First-principles data

Task: estimate the r²SCAN result for Ti at the Σ5 symmetric tilt grain boundary on the (210) plane with [001] tilt axis in fcc Al (solute swapped for an Al atom 1.3 Å from the plane of the boundary, one per 0.89 nm² of boundary area) (remark: this method missed its lab check; may depend on the cell's size).
Answer: segregation energy ΔE_seg from a bulk Al substitutional site (negative if bound) 0.54 eV